First-principles data

We ran DFT (r2SCAN) on Co migration by the interstitial mechanism in Si2N2O (Cmc21) (path: the lowest for long-range travel along one line, charge +1) (remark: a rival form or path lies close; the supercell may bias an open shell's anisotropy; not checked against measurements) and found that its rate of change of the diffusion barrier with equibiaxial tensile strain in the (001) plane is -105 meV/% and its change in migration barrier per unit tensile strain, uniaxial stress along [100] is -11 meV/%.

When Mn interstitial migration in cubic scandia (Ia3̄) (path: the lowest for long-range travel, charge +3) is calculated with DFT (PBEsol) (remark: a rival form or path lies close; the supercell may bias an open shell's anisotropy; not checked against measurements), the minimum ∂Em/∂ε_biax over orientations, (001) plane, tensile strain positive is -226 meV/%, the rate of change of the diffusion barrier with equibiaxial tensile strain in the (001) plane, highest value over orientations is 49 meV/%, the minimum strain derivative of the migration barrier over orientations, uniaxial stress along [110] (tensile strain positive) is -164 meV/% and the upper limit over orientations of the slope of hopping barrier versus tensile strain, uniaxial loading along [110] is 54 meV/%.

When Ag interstitial migration in rutile tin dioxide (P4₂/mnm) (path: the lowest for long-range travel along one line, charge +2) is calculated with DFT (r2SCAN) (remark: the supercell may bias an open shell's anisotropy; not checked against measurements), the rate of change of the diffusion barrier with equibiaxial tensile strain in the (001) plane is -3 meV/% and the change in migration barrier per unit tensile strain, uniaxial stress along [100] is -1 meV/%.

When Cr interstitial migration in bromellite (beryllium oxide) (path: the lowest for long-range travel, charge 0) is calculated with hybrid DFT (HSE06) (remark: the supercell may bias an open shell's anisotropy; not checked against measurements), the rate of change of the diffusion barrier with equibiaxial tensile strain in the (001) plane is -259 meV/%, the minimum strain derivative of the migration barrier over orientations, uniaxial stress along [100] (tensile strain positive) is -165 meV/% and the upper limit over orientations of the slope of hopping barrier versus tensile strain, uniaxial loading along [100] is 38 meV/%.